Simulation summary

With LC-ωPBE-D3(BJ)/SMD//B3LYP-D4, we obtain for neutral hydrolysis of the Ge–N bond of GeF3-NH2 (a model cluster for the oxidized germanium nitride surface) in water (3 additional explicit water molecules, pure water, associative mechanism) (remark: this method missed its lab check; the change with temperature is unreliable) a log10 of the Eyring rate per bond in s⁻¹ (80 °C, in pure water) of 0.9 and a log10 of the Eyring rate per bond in s⁻¹ (160 °C, in pure water) of 3.1.

Calculations on the aqueous cleavage of the Si-N bond of SiCl(OH)2-NHSiH3 (a cluster model of nitride with leftover Cl) by HF with HCl (3 more waters included explicitly, 1 mol dm⁻³ etchant with its components already associated, proceeds associatively) with ωB97M-V/C-PCM//B3LYP-D4 (remark: this method missed its lab check; the change with temperature is unreliable; ωB97M-V's Si-N barriers are far below those from measured etch rates) yield a log10 of the Eyring rate per bond in s⁻¹ (80 °C, 1 mol/L of preassociated etchant) of 5.4.

Calculations on the aqueous oxidation of the Si(OH)2-Si back bond at an edge site of an H-capped Si10 cluster modelling silicon (100), by H2O2 with HCl (3 extra waters included explicitly, relative to the preassociated etchant at 1 M, multistep oxidation path) with LC-ωPBE-D3(BJ)/SMD//B3LYP-D4 (remark: this method missed its lab check; the change with temperature is unreliable) yield a log10 of the Eyring rate per bond in s⁻¹ (80 °C, 1 mol/L of preassociated etchant) of -5.9.

With PBE0-D3(BJ)/SMD//B3LYP-D4, we obtain for Al–O bond cleavage in Al(OH)F(H2O)-OAl(OH)2(H2O) (a cluster model of Al2O3) by H3PO4 in aqueous solution (3 additional explicit H₂O, etchant at 1 mol L⁻¹, path starting with binding of the new group at the metal center) (remark: this method missed its lab check; the change with temperature is unreliable; the metal has fewer neighbors than in many solids, so may react far more easily than its film; the metal may hold too few waters; ωB97M-V's barriers on metals are below measured ones; forms with a further bridge, which can be much lower, were left out) a log10 of the Eyring rate per bond in s⁻¹ (80 °C, 1 mol/L of etchant) of 4.6 and a log10 of the Eyring rate per bond in s⁻¹ (160 °C, 1 mol/L of etchant) of 6.0.

With r2SCAN-D4/SMD//B3LYP-D4, we obtain for the aqueous Si(OH)3-GeH3 + HF + H3O⁺ reaction (Si–Ge cleavage, SiGe cluster model) (3 more waters included explicitly, 1 mol dm⁻³ etchant with its components already associated, proceeds associatively) (remark: this method missed its lab check; the change with temperature is unreliable; ωB97M-V's barriers for Ge and SiGe are far above those from measured etch rates) a log10 of the Eyring rate per bond in s⁻¹ (80 °C, 1 mol/L of preassociated etchant) of 0.3.

Calculations on oxidation of the Si-Si bond of Si(SiH3)3-SiH3 (Si cluster model) by H2O2(aq) with F⁻(aq) (3 extra waters included explicitly, relative to the preassociated etchant at 1 M, multistep oxidation path) with LC-ωPBE-D3(BJ)/SMD//B3LYP-D4 (remark: this method missed its lab check; the change with temperature is unreliable) yield a log10 of the Eyring rate per bond in s⁻¹ (80 °C, 1 mol/L of preassociated etchant) of -6.9.

With ωB97M-V/C-PCM//B3LYP-D4, we obtain for the aqueous cleavage of the Si-Ge bond of SiH(GeH3)(OH)-GeH3 (a cluster model of SiGe) by HF2⁻ with NH4⁺ (3 further explicit waters, etchant at 1 mol/L, its parts already together, associative path) (remark: this method missed its lab check; the change with temperature is unreliable; ωB97M-V's barriers for Ge and SiGe are far above those from measured etch rates) a log10 of the Eyring rate per bond in s⁻¹ (80 °C, 1 mol/L of preassociated etchant) of 1.3.

Calculations on Si–Si bond oxidation by ClO⁻ in water at a Si(OH)2-Si edge site of the H-capped Si10 cage cluster modeling Si(100) (3 additional explicit water molecules, 1 M etchant, single-step oxidation) with LC-ωPBE-D3(BJ)/SMD//B3LYP-D4 (remark: this method missed its lab check; the change with temperature is unreliable; only the oxidant's O transfer was searched, and its Cl transfer may be much faster) yield a log10 of the Eyring rate per bond in s⁻¹ (80 °C, 1 mol/L of etchant) of 4.6.

With LC-ωPBE-D3(BJ)/SMD//B3LYP-D4, we obtain for hydrolytic Si–N scission by the acid H3O⁺(aq) in a SiF3-N(SiH3)2 cluster representing silicon nitride (6 additional explicit H₂O, etchant at 1 mol L⁻¹, associative reaction path) (remark: this method missed its lab check; the change with temperature is unreliable; probably too high, as the hydronium must stay beside the bond; ωB97M-V's Si-N barriers are far below those from measured etch rates) a log10 of the Eyring rate per bond in s⁻¹ (80 °C, 1 mol/L of etchant) of 5.2 and a log10 of the Eyring rate per bond in s⁻¹ (160 °C, 1 mol/L of etchant) of 4.9.

With PBE0-D3(BJ)/SMD//B3LYP-D4, we obtain for the reaction in water in which H2O2, acting with the F⁻ anion, oxidizes the Si–Ge bond of Si(OH)3-GeH3 (a molecular model of SiGe) (3 extra waters included explicitly, relative to the preassociated etchant at 1 M, multistep oxidation path) (remark: this method missed its lab check; the change with temperature is unreliable; ωB97M-V's barriers for Ge and SiGe are far above those from measured etch rates) a log10 of the Eyring rate per bond in s⁻¹ (80 °C, 1 mol/L of preassociated etchant) of 4.9.

Calculations on hydrolysis of the V–O bond in the V2O5 cluster model VO(OH)2-OVO(OH)2 by H2O in aqueous solution (3 extra explicit H2O, pure water, hydrolysis reaction) with PBE0-D3(BJ)/SMD//B3LYP-D4 (remark: this method missed its lab check; the change with temperature is unreliable; the metal has fewer neighbors than in many solids, so may react far more easily than its film; the metal may hold too few waters; ωB97M-V's barriers on metals are below measured ones; forms with a further bridge, which can be much lower, were left out) yield a log10 of the Eyring rate per bond in s⁻¹ (80 °C, in pure water) of 2.9 and a log10 of the Eyring rate per bond in s⁻¹ (160 °C, in pure water) of 2.9.

With ωB97M-V/C-PCM//B3LYP-D4, we obtain for Ge–Ge bond scission by OH⁻ in water for the germanium model cluster Ge(OH)F2–GeH3 (3 additional explicit H₂O, etchant at 1 mol L⁻¹, associative reaction path) (remark: this method missed its lab check; the change with temperature is unreliable; ωB97M-V's barriers for Ge and SiGe are far above those from measured etch rates) a log10 of the Eyring rate per bond in s⁻¹ (80 °C, 1 mol/L of etchant) of -5.4.

With DLPNO-CCSD(T)/CBS//B3LYP-D4 plus ωB97M-V/SMD solvation, we obtain for the aqueous oxidation of the Si-Ge bond of SiH2(GeH3)-GeH3 (a cluster model of SiGe) by HO2⁻ (no further explicit waters, etchant at 1 mol/L, multistep oxidation) (remark: this method missed its lab check; the change with temperature is unreliable; another path, with a much lower barrier, may be taken instead; with so few waters the barrier may be far off; ωB97M-V's barriers for Ge and SiGe are far above those from measured etch rates) a log10 of the Eyring rate per bond in s⁻¹ (80 °C, 1 mol/L of etchant) of 7.2.

Calculations on aqueous HF etching of the Si–O bond of Si(OH)3-OC(O)CH3 (cluster model of deposited SiO2) (3 additional explicit H₂O, etchant at 1 mol L⁻¹, associative reaction path) with r2SCAN-D4/SMD//B3LYP-D4 (remark: this method missed its lab check; the change with temperature is unreliable) yield a log10 of the Eyring rate per bond in s⁻¹ (80 °C, 1 mol/L of etchant) of 6.7.

With PBE0-D3(BJ)/SMD//B3LYP-D4, we obtain for the Si(OH)2-O Si-O bond of the ring Si(OH)2O(SiH2O)2 (a strained SiO2 cluster model) cleaved by HF with H3PO4 in water (3 more waters included explicitly, 1 mol dm⁻³ etchant with its components already associated, proceeds associatively) (remark: this method missed its lab check; the change with temperature is unreliable) a log10 of the Eyring rate per bond in s⁻¹ (80 °C, 1 mol/L of preassociated etchant) of 3.3 and a log10 of the Eyring rate per bond in s⁻¹ (160 °C, 1 mol/L of preassociated etchant) of 3.1.

With LC-ωPBE-D3(BJ)/SMD//B3LYP-D4, we obtain for Si–O bond scission via acidic hydrolysis with H3O⁺(aq) in the SiF3–OB(OH)2 cluster model of borosilicate glass (3 additional explicit H₂O, etchant at 1 mol L⁻¹, associative reaction path) (remark: this method missed its lab check; the change with temperature is unreliable; probably too high, as the hydronium must stay beside the bond) a log10 of the Eyring rate per bond in s⁻¹ (80 °C, 1 mol/L of etchant) of 1.6 and a log10 of the Eyring rate per bond in s⁻¹ (160 °C, 1 mol/L of etchant) of 1.7.